DFT results

compound	symmetry	case	functional	result
TiZn3	Fm-3m, No. 225	-	DFT (PBEsol)	lowest zone-center optical phonon frequency (negative if imaginary) 160.1 1/cm; λ 0.268; electronic mean free path ℓ at 300 K 7.991 nm
SrGaSnH	P3m1	+0.8% biaxial strain in the (0001) plane	MACE-MPA-0 (machine-learned potential)	lowest zone-center optical phonon frequency (negative if imaginary) 97.30 1/cm